CsOs2O6 (I41/amd)
functional: DFT (PBEsol)
cell length a: 7.166 Å
c-axis lattice parameter: 10.13 Å

HfS4Sn (P3m1)
functional: r2SCAN+D3(BJ)
cell length a: 3.641 Å
c-axis lattice parameter: 11.88 Å